Task: estimate the transition-state theory on rev-vdW-DF2//r2SCAN+rVV10 result for tetrakis(dimethylamido)titanium adsorbed on a full inhibitor layer of bis(dimethylamino)dimethylsilane (bound by SiMe2(NMe2)2 + H* → SiC4H12N* + C2H7N; 2.1 per nm²) on amorphous SiO2 surface with an OH density of 4.1 nm⁻² (1.45 nm² cell) (remark: not checked against measurements; one patch of a glass that a learned potential made; the slab has a lower form; with estimated vibrations).
Answer: lg(k_des/s⁻¹), molecular desorption, T = 150 °C 12.6

Q: What does transition-state theory on HSE06-D3(BJ)//r2SCAN+rVV10 give for H2 adsorbed on a full inhibitor layer of (dimethylamino)trimethylsilane (bound by SiMe3(NMe2) + H* → SiC3H9* + C2H7N; 2.0 per nm²) on β-Si3N4(0001) with mixed OH/NH termination (6.0 and 6.0 groups per nm², respectively) (1.50 nm² cell) (remark: r2SCAN+rVV10 missed its lab check on layers' densities and losses; the slab has a lower form)?
A: The lg(k_des/s⁻¹), molecular desorption, T = 150 °C is 12.1, the lg(k_des/s⁻¹), molecular desorption, T = 250 °C is 12.1, the lg(k_des/s⁻¹), molecular desorption, T = 350 °C is 12.0 and the lg(k_des/s⁻¹), molecular desorption, T = 450 °C is 11.9.

Task: estimate the transition-state theory on optB88-vdW//r2SCAN+rVV10 result for tetrakis(dimethylamido)hafnium adsorbed on a full inhibitor layer of butanal (bound by butanal → C4H7O* + ½ H2; 3.8 per nm²), less one molecule per cell, on clean ruthenium (0001) surface (1.57 nm² cell) (remark: not checked against measurements; with estimated vibrations).
Answer: lg(k_des/s⁻¹), molecular desorption, T = 150 °C 12.0

Q: What does transition-state theory on rev-vdW-DF2//r2SCAN+rVV10 give for tricarbonyl(1,3-cyclohexadiene)ruthenium adsorbed on a full inhibitor layer of butanal (bound by butanal → C4H7O* + ½ H2; 5.6 per nm²) on bare TiN(100) surface (1.78 nm² cell) (remark: not checked against measurements; its electronic state is in doubt; with estimated vibrations)?
A: The lg(k_des/s⁻¹), molecular desorption, T = 150 °C is 12.8.

Q: What does transition-state theory on rev-vdW-DF2//r2SCAN+rVV10 give for tricarbonyl(cycloheptatriene)molybdenum adsorbed on a full inhibitor layer of (dimethylamino)trimethylsilane (bound by SiMe3(NMe2) → SiC5H14N* + ½ H2; 2.0 per nm²) on clean tungsten (110) surface (1.48 nm² cell) (remark: not checked against measurements; with estimated vibrations)?
A: The lg(k_des/s⁻¹), molecular desorption, T = 150 °C is 12.9.